Simulation summary

Q: What does HSE06 hybrid DFT give for CrB-type MnB (001) (4.4 Å thick film)?
A: The WF is 4.6 eV.

Q: What does r2SCANh give for a substitutional Co impurity ($\mathrm{Co_{C}}$) (site 1 of 2) in graphite (C) (No. 194) (doped with 2.08% cobalt) (remark: doubtful)?
A: The net μ$_{spin}$ per cell is 0.500 Bohr magnetons and the largest local spin magnetic moment μ$_{spin}$ is 0.090 Bohr magnetons.

Task: estimate the optPBE-vdW result for neutral Sr on the La site ($\mathrm{Sr_{La}}$) in trigonal SrLaCu$_2$As$_2$ (No. 164) (24-atom cell, chemical potentials of the pure elements) (remark: doubtful: it includes the strain energy of another functional's geometry).
Answer: formation energy 0.5 eV

Q: What does r2SCAN meta-GGA give for substitutional Ba on the Sr site ($\mathrm{Ba_{Sr}}$) (12-fold site) in trigonal Sr$_9$In$_3$O$_2$ (No. 164) (1 out of 18)?
A: The substitution energy is 0.1 eV.

Q: What does v2-sregTM give for the (11-20) surface of Hf4AlC2Te (P-6m2) (8.4 Å film)?
A: The density of states within about 0.2 eV of the Fermi energy is 0.583 states/eV per atom.

Q: What does DFT (PBEsol) give for substitutional Cu on the Ir site ($\mathrm{Cu_{Ir}}$) in tetragonal TaIrNiZn (No. 119) (1 out of 8)?
A: The substitution energy is 1.6 eV.

Task: estimate the DFT (PBEsol) result for a neutral Zr-on-Lu antisite (site 1 of 2) in Lu4Zr3O12 (P-1) (38-atom cell).
Answer: net μ$_{spin}$ per cell 1 Bohr magnetons and largest local spin magnetic moment μ$_{spin}$ 0.196 Bohr magnetons

Q: What does DFT-LDA give for tetragonal Rh$_4$Pt (110) (No. 87) (8.5 Å thick film) (remark: doubtful: it includes the strain energy of another functional's geometry)?
A: The surface energy γ is 3.1 J/m^2.

Q: What does HSE06 hybrid DFT give for substitutional Ta on the W site ($\mathrm{Ta_{W}}$) in triclinic K$_2$WO$_3$S (No. 2) (1 out of 4)?
A: The calculated maximum gap around the Fermi energy is 2.632 eV, the calculated gap between the highest occupied and lowest unoccupied levels is 1.879 eV, the net μ$_{spin}$ per cell is 1 Bohr magnetons and the largest local spin magnetic moment μ$_{spin}$ is 0.444 Bohr magnetons.

Task: estimate the HSE06 hybrid DFT result for substitutional Tl on the In site ($\mathrm{Tl_{In}}$) (site 1 of 2) in tetragonal Ti$_2$In$_5$ (No. 127) (1 out of 20).
Answer: substitution energy 0.5 eV

Q: What does DFT (PBEsol) give for monoclinic Pd$_2$Au$_3$Sn$_2$ (010) (No. 12) (5.2 Å thick film)?
A: The density of states within about 0.2 eV of the Fermi energy is 0.437 states/eV per atom.

Task: estimate the DFT-LDA result for monoclinic AgNiO$_2$ (001) (No. 15) (9.9 Å thick film).
Answer: net magnetic moment μ 0.2 μB per atom

Q: What does PET-OMat-S (machine-learned potential) give for orthorhombic RuWNiCuAl$_4$ (No. 42)?
A: The Debye characteristic temperature from elastic data is 422.6 K.

Q: What does PET-OMAD-S (machine-learned potential) give for tetragonal Sc$_2$HfCu (No. 123)?
A: The formation energy from the elements is -0.1 eV/atom.

Q: What does r2SCAN meta-GGA give for tetragonal Ir$_2$PtNiAl$_4$ (No. 99)?
A: The formation energy from the elements is -0.9 eV/atom.

Q: What does HSE06 hybrid DFT give for tetragonal CaZnGa$_3$ (100) (No. 119) (8.3 Å thick film)?
A: The calculated band-gap energy is 0.0 eV.

Q: What does HSEsol give for orthorhombic Fe$_5$Si (No. 65)?
A: The density of states within about 0.2 eV of the Fermi energy is 0.362 states/eV per atom, the spin polarisation in the vicinity of the Fermi level is -36.16 % and the largest local spin magnetic moment μ$_{spin}$ is 2.889 Bohr magnetons.

Q: What does r2SCAN+D3(BJ) give for Ge substituting for N (next to 1 Al and 3 Ga) in Ga5AlN4P2 (P3) (1 in 12)?
A: The net μ$_{spin}$ per cell is 1 Bohr magnetons and the largest local spin magnetic moment μ$_{spin}$ is 0.191 Bohr magnetons.

Task: estimate the PET-OMat-S (machine-learned potential) result for a neutral Al monovacancy ($\mathrm{V_{Al}}$) (site 5 of 6) in rhombohedral GaAl$_6$As$_6$Sb (No. 160) (42-atom cell, chemical potentials of the pure elements).
Answer: formation energy 3.6 eV

Q: What does HSE12+SOC give for monoclinic Li$_2$NbO$_3$ (010) (No. 12) (13.2 Å thick film)?
A: The calculated minimum direct energy gap is 2.538 eV.

Task: estimate the mBEEF result for a neutral Ge interstitial ($\mathrm{Ge_{i}}$) in orthorhombic SnGe$_{11}$ (No. 25) (24-atom simulation cell).
Answer: density of states within about 0.4 eV of the Fermi energy 0.255 states/eV per atom

Task: estimate the HSE06 hybrid DFT result for substitutional Pb on the Nb site ($\mathrm{Pb_{Nb}}$) in tetragonal NbRh (No. 123) (1 out of 16) (remark: doubtful: it includes the strain energy of another functional's geometry).
Answer: substitution energy 0.7 eV

Task: estimate the r2SCAN meta-GGA result for a neutral Al monovacancy ($\mathrm{V_{Al}}$) in tetragonal MgSc$_2$Ru$_4$Al (No. 123) (32-atom simulation cell).
Answer: density of states within about 0.4 eV of the Fermi energy 0.738 states/eV per atom

Q: What does DFT (PBEsol) give for BaS2O (Aea2)?
A: The hole effective mass (harmonic mean over directions) is 1.092 m₀ and the Γ-point frequency of the computational cell's topmost phonon branch is 645.2 cm⁻¹.

Task: estimate the HSE03 result for the (110) surface of Sc2RuSn (P4/mmm) (9.1 Å film).
Answer: WF 4.0 eV

Task: estimate the HISS result for tetragonal Sr$_2$NiO$_3$Cl (No. 129).
Answer: calculated band-gap energy 0.0 eV

Q: What does DFT (PBEsol) give for tetragonal Nb$_4$CrN$_5$ (110) (No. 87) (9.7 Å thick film)?
A: The net magnetic moment μ is 0.2 μB per atom.

Task: estimate the HSE06 hybrid DFT result for orthorhombic Rb$_2$PdSSe (100) (No. 44) (3.7 Å thick film).
Answer: calculated minimum direct energy gap 1.547 eV

Q: What does DFT-LDA give for substitutional In on the Cd site ($\mathrm{In_{Cd}}$) (site 2 of 6) in trigonal CdO (No. 156) (1 out of 24) (remark: doubtful: it includes the strain energy of another functional's geometry)?
A: The substitution energy is -1.4 eV.

Q: What does r2SCAN+D3(BJ) give for the (10-11) surface of SrOs2O6 (P-31m) (3.4 Å film)?
A: The surface energy γ is 0.8 J/m^2.

Task: estimate the r2SCAN meta-GGA result for MgGaAlSe3Te (P1).
Answer: atomic volume 27 Å^3/atom

Task: estimate the vdW-DF-cx result for a neutral Sr monovacancy ($\mathrm{V_{Sr}}$) in tetragonal LiSrP (No. 129) (24-atom simulation cell).
Answer: calculated maximum gap around the Fermi energy 1.232 eV and calculated gap between the highest occupied and lowest unoccupied levels 0.000 eV